Calculated properties

Compound & Case & Functional & Remark & Result \\
\hline
an O vacancy near the interface of amorphous SiO2 on amorphous InGaZnO4 & 6.4 Å into the amorphous InGaZnO4 from interface 1 & r2SCAN & one site in one model; a metastable level in HSE06; the glass itself may hold the carrier; the same calculation in HSE06 missed its lab check & transition level above valence band of amorphous InGaZnO4 (+1/0) 1.31 eV \\
missing O atom with 2 H atoms added, near the boundary of amorphous Al2O3 on amorphous InGaZnO4 & 0.4 Å from interface 2 on the amorphous Al2O3 side & HSE06 & one site in one model; one charge is only metastable; the passivant doesn't stay bonded at the defect; includes a wider rearrangement of the stack; an unsure charge correction; this method missed its lab check & transition level above valence band of amorphous InGaZnO4 (+4/+2) 2.87 eV \\